DFT results

OH-terminated α-cristobalite SiO₂(101) (4.9 single silanols/nm²), etch step (*NH)2(*O)SiF + H(g) → (*NH)(*O)SiHF + *NH• (H• breaking the Si-N back bond, from the Si side; NH in place of two of the site's O neighbours), 1.63 nm² cell by r2SCAN+rVV10 => silicon-hydrogen distance in the transition-state geometry, for the bond that forms 1.47 Å, interatomic Si-N distance in the activated complex (bond cleaved by the reaction) 2.55 Å, lower bound on the imaginary frequency of the first-order saddle point 81 cm⁻¹
H-terminated Si(111) with one H per top-layer Si atom, etch step (*Si)SiH(OH)2 → *SiH + Si(OH)2(g) (Si(OH)2 leaving), 1.15 nm² cell by r2SCAN+rVV10 => silicon-hydrogen distance in the transition-state geometry, for the bond that forms 1.70 Å, interatomic Si-H distance in the activated complex (bond cleaved by the reaction) 1.79 Å, r‡(Si-Si), bond cleaved in the reaction 2.34 Å, lower bound on the imaginary frequency of the first-order saddle point 266 cm⁻¹